First-principles data

- β-MgMoO4 in C2/m, Ti at the Mg position (site 2 of 2), 1 of 4 replaced: r2SCAN lattice constant a 10.24 Å, lattice constant b 9.246 Å, lattice constant c 7.073 Å, mean distance from the doped site to its 6 nearest neighbours 2.025 Å, change in volume per atom -0.343 %
- La3GaO in Pm-3m: r2SCAN lattice constant a 5.009 Å
- Mg2ScZn in P4mm: r2SCAN lattice constant a 3.166 Å, lattice constant c 8.134 Å
- Sr2Pt3Sn in R-3m, K at the Sr position, 1 of 8 replaced: r2SCAN lattice constant a 5.807 Å, lattice constant c 13.19 Å, mean distance from the doped site to its 16 nearest neighbours 3.372 Å, change in volume per atom -0.030 %
- Cd2HgZn3Te6 in Pm: r2SCAN lattice constant a 7.783 Å, lattice constant b 4.468 Å, lattice constant c 10.96 Å
- Ba3Ta2O7 in I4/mmm, Nb at the Ta position, doped with 25% niobium: r2SCAN lattice constant a 4.087 Å, lattice constant c 21.67 Å, mean distance from the doped site to its 6 nearest neighbours 2.080 Å, change in volume per atom 0.306 %
- Hf2O, (001)-oriented film, roughly 8 angstroms thick: PBEsol lattice constant a 5.041 Å, lattice constant b 5.658 Å, mean distance to the nearest neighbour 2.170 Å, height between the outermost atoms 6.079 Å
- T′-phase La2CuO4, Ta at the La position, 1 of 10 replaced: r2SCAN lattice constant a 3.993 Å, lattice constant c 12.38 Å, mean distance from the doped site to its 4 nearest neighbours 1.987 Å, change in volume per atom -1.944 %
- lithium niobate-type MgTiO3: PBEsol lattice constant a 5.070 Å, lattice constant c 13.69 Å; vs observed: a = 5.077, c = 13.716 Å (LiNbO3-type, quenched from 21 GPa and 1600 °C, measured at ambient pressure, powder X-ray diffraction)
- Rb3NbSeTe3 in R3m: r2SCAN lattice constant a 12.62 Å, lattice constant c 7.332 Å
- SrBi2O4 in R-3m: HSE06+D3 lattice constant a 3.956 Å, lattice constant c 30.24 Å, density 6.922 g/cm³, mean distance to the nearest neighbour 2.160 Å, mean spacing of the layers 10.08 Å; vs observed: SrBi2O4 (C2/m): density 7.392 g/cm³ (from XRD lattice parameters)
- ordered Zr0.5Ti0.5Au3 in C2/m, Hf at the Zr position, 1 of 4 replaced: r2SCAN lattice constant a 8.737 Å, lattice constant b 4.313 Å, lattice constant c 8.594 Å, mean distance from the doped site to its 12 nearest neighbours 2.940 Å, change in volume per atom -0.212 %
- SrCaAu2Sn2 in P-3m1: PBEsol lattice constant a 4.781 Å, lattice constant c 7.478 Å
- Cu2CdSnSSe3 in Cm: r2SCAN lattice constant a 8.184 Å, lattice constant b 8.186 Å, lattice constant c 6.964 Å, density 5.495 g/cm³, mean distance to the nearest neighbour 2.397 Å, mean distance from Sn to its 4 nearest neighbours 2.546 Å
- Mg2BiVO6 in Cmcm, S at the O position (4-fold site), 1 of 24 replaced: r2SCAN lattice constant a 7.994 Å, lattice constant b 12.43 Å, lattice constant c 5.537 Å, mean distance from the doped site to its 4 nearest neighbours 2.476 Å, change in volume per atom 3.647 %
- Mg3N2 in Ia-3, Mn substituting for Mg, 1 in 24: HSE06 lattice constant a 9.922 Å, mean distance from the doped site to its 4 nearest neighbours 2.161 Å, change in volume per atom 0.076 %